DFT results

## Y3BiO4Se2 in Amm2
revTPSS results
remark: doubtful: it includes the strain energy of another functional's geometry
Bi2O2Se–Y2O2Se mixing energy (I4/mmm endmembers as reference): 6.518 meV atom⁻¹